Computed values

## unsupported (011) nanosheet comprising 8 cationic layers of orthorhombic Pca21-HfO₂, polar along c, each face carrying 5 H₂O per 37 Å² surface cell
r2SCAN+rVV10 results
remark: not checked against measurements; some molecules are loosely bound and turn easily; sensitive to the arrangement of H
E_vac(P+ face) − E_vac(P− face): -2.49 eV

## unsupported (011) nanosheet comprising 8 cationic layers of orthorhombic Pca21-Hf₀.₅Zr₀.₅O₂, polar axis c, Hf and Zr in alternate planes, with 1 × (O replaced by N on the positive face and H⁺ added on the negative face) per 37 Å² cell
r2SCAN+rVV10 results
remark: not checked against measurements; sensitive to the arrangement of H
E_vac(P+ face) − E_vac(P− face): 0.26 eV

## unsupported (101) nanosheet comprising 12 cationic layers of orthorhombic Pca21-ZrO₂, polarization along c, 1 OH⁻ adsorbed on the positive surface and 1 H⁺ on the negative surface per 37 Å² cell
PBEsol on r2SCAN+rVV10 geometries results
remark: not checked against measurements; sensitive to the arrangement of H
E_vac(P+ face) − E_vac(P− face): 0.16 eV